* COH(ads) → CO(ads) + H(ads) on the Pt(111) surface: optB88-vdW//rev-vdW-DF2 (remark: the same calculation in rev-vdW-DF2 missed its lab check) activation energy from the adsorbed reactant 0.98 eV
* hydrogen elimination from tmeda* yielding CH₃N(CH₂)CH₂CH₂N(CH₃)CH₃* + H* on the (110) facet of Co/Si-terminated CoSi₂, tmeda: tetramethylethylenediamine: rev-vdW-DF2 (remark: this method missed its lab check) activation energy from the adsorbed reactant 0.96 eV, E_TS relative to the gas-phase reactant -0.53 eV
* CH₃CH(CH₃)OH* → CH₃C(CH₃)OH* + H* on Ru(0001) already carrying 2.9 × 10¹⁴ CH₂CHCH₂/cm², 1.02 nm² cell: r2SCAN+rVV10//rev-vdW-DF2 (remark: the same calculation in rev-vdW-DF2 missed its lab check on clean surfaces' barriers) activation energy from the adsorbed reactant 0.94 eV
* the reaction CH2CHCH(CH2)O* → CH2CCH(CH2)O* + H* on Ir(100): optB88-vdW//rev-vdW-DF2 (remark: the same calculation in rev-vdW-DF2 missed its lab check) activation energy from the adsorbed reactant 0.59 eV
* reaction Co(tmeda)Cl2* → CoCl2* + tmeda* on Co/Si-terminated CoSi(100) precovered with 14.1 Si per nm², 1.56 nm² cell, tmeda: tetramethylethylenediamine: optB88-vdW//rev-vdW-DF2 (remark: the same calculation in rev-vdW-DF2 missed its lab check on clean surfaces' barriers; the surface itself rearranges; an adsorbed state may be short-lived; a lower path, on which other bonds change too, may exist; only an estimate, as no saddle converged; further bonds break past the saddle) activation energy from the adsorbed reactant 0.64 eV
* Mo₃Si(110) surface reaction HCO* → CH* + O* (Si-terminated slab, 17.7 at./nm² of preadsorbed Si), 1.35 nm² cell: rev-vdW-DF2 (remark: this method missed its lab check on clean surfaces' barriers; the surface itself rearranges; the search may have missed a lower arrangement of the layer) activation energy from the adsorbed reactant 0.37 eV, transition-state energy relative to that on the clean surface, both referenced to the gas phase -0.26 eV
* the reaction Hf(CH3O)(MeCp)2(NH2)* → Hf(CH3O)(MeCp)2(NH)* + H* on Hf/N-terminated HfN(100): RPBE//rev-vdW-DF2 activation energy from the adsorbed reactant 1.36 eV
* the reaction Mo(PF3)6* → Mo(PF3)5* + PF3* on Si-terminated tetragonal MoSi2(112) precovered with 1.2 N(CH3)2 per nm², 1.65 nm² cell: optB88-vdW//rev-vdW-DF2 (remark: the same calculation in rev-vdW-DF2 missed its lab check on clean surfaces' barriers) activation energy from the adsorbed reactant 1.20 eV, E_TS relative to the gas-phase reactant 0.31 eV, transition-state energy relative to that on the clean surface, both referenced to the gas phase -0.20 eV
* step CH₃OH* → CH₃* + OH* on the (211) surface of rhodium precovered with 1.7 (Cp) per nm², 1.78 nm² cell: r2SCAN+rVV10//rev-vdW-DF2 (remark: the same calculation in rev-vdW-DF2 missed its lab check on clean surfaces' barriers; the layer rearranges into a higher form than its reference, and a lower one may exist; the search may have missed a lower arrangement of the layer; the slab's lower magnetic state isn't used) activation energy from the adsorbed reactant 1.65 eV, activation energy of the reverse reaction from the separately adsorbed products 2.75 eV, E_TS relative to the gas-phase reactant 0.79 eV
* dissociation of adsorbed AlHCl into AlH* and Cl* on Al-terminated Ni₂Al₃(10-11): optB88-vdW//rev-vdW-DF2 (remark: the same calculation in rev-vdW-DF2 missed its lab check) activation energy from the adsorbed reactant 0.21 eV
* reaction Mo(CH2CHCH2)Cp(CO)2* → Mo(CH2CCH2)Cp(CO)2* + H* on Mo(321) precovered with 10.8 O per nm², 1.67 nm² cell: r2SCAN+rVV10//rev-vdW-DF2 (remark: the same calculation in rev-vdW-DF2 missed its lab check on clean surfaces' barriers; an adsorbed state may be short-lived; it may split as it lands) activation energy from the adsorbed reactant 1.29 eV
* the reaction Al(N(CH3)2)2Cl* → Al(N(CH3)2)2* + Cl* on Al-terminated NiAl(100): rev-vdW-DF2 (remark: this method missed its lab check) activation energy from the adsorbed reactant 0.76 eV, E_TS relative to the gas-phase reactant -2.82 eV